First-principles data

According to PBEsol+DMFT, the titanium vanadium platinum sulfide TiVPtS6 in Cm (-3% biaxial strain in the (010) plane, other dimensions held) has a largest lasting moment of a d shell in the paramagnet of 0.865 μB, a largest instantaneous moment of a d shell of 1.908 μB and a mass enhancement of the quasiparticles of 1.772.
According to DFT (r2SCAN), Hf3Zr3PtSb2 in P-62m (-1% biaxial strain in the (11-20) plane) has a density of states within about 0.2 eV of the Fermi level of 0.528 states/eV per atom, an energy relative to the unstrained cell of 3.068 meV/atom and a mean in-plane stress, positive in tension of -2.327 GPa.
According to DFT (PBEsol), WMoP2Sb2 in Cm (-2.4% biaxial strain in the (001) plane) has a volume of 17 Å³ per atom.
According to HISS+SOC, CH3F in P21/c has a computed band gap of 9.9 eV.
At the PET-OMat-S (machine-learned potential) level, Fe2Ir4Cu3 intermetallic in C2/m shows a lowest optical phonon at the zone centre (negative if imaginary) of 81.96 cm⁻¹.
According to DFT-LDA, the niobium carbide Nb6C in P-31m has a formation energy of 0.0 eV per atom.
According to DFT-LDA, GaB2As3 in P63mc has a density of states within about 0.4 eV of the Fermi level of 0.093 states/eV per atom.
According to SevenNet-0 (machine-learned potential), the lutetium chromium copper oxide LuCr4Cu3O12 in Im-3 has a longitudinal speed of sound in a polycrystal of 6.738 km/s, a transverse speed of sound in a polycrystal of 3.156 km/s and an elastic Debye temperature of 490.9 K.
According to hybrid DFT (HSE06), C14H12CoN2O10 in P-1 (at 4 GPa) has a largest spin moment on one atom of 2.697 μB.
At the PET-OMat-S (machine-learned potential) level, Cu2Al3 in P-3m1 (+0.8% biaxial strain in the (10-10) plane) shows an energy relative to the unstrained cell of 0.908 meV/atom and a mean in-plane stress, positive in tension of 1.233 GPa.
At the DFT (r2SCAN) level, Ni2CoAl3 intermetallic in P4/mmm (remark: doubtful: it includes the strain energy of another functional's geometry) shows a formation energy of -0.6 eV per atom.
At the AM05 level, InAl5PSb5 in P3m1 (remark: doubtful: it includes the strain energy of another functional's geometry) shows a formation energy of -0.1 eV per atom.
At the DFT (r2SCAN) level, VNi intermetallic in Pmma shows a density of states within about 0.4 eV of the Fermi level of 0.917 states/eV per atom and an energy relative to the CsCl type structure of -127.2 meV/atom.
At the hybrid DFT (HSE06) level, Sc2O2Se in P-3m1 shows a computed smallest direct gap of 2.900 eV and a hole mass (harmonic mean over directions) of 0.466 m_e.
At the DFT (r2SCAN) level, the rubidium potassium sodium antimonide RbKNaSb in P63mc shows a longitudinal speed of sound in a polycrystal of 3.082 km/s, a transverse speed of sound in a polycrystal of 1.807 km/s and an elastic Debye temperature of 175.0 K.
According to GW (G0W0 from PBE), Sc4N2Te3 in Pnma (-3% uniaxial strain along [100]) has a computed band gap of 2.1 eV.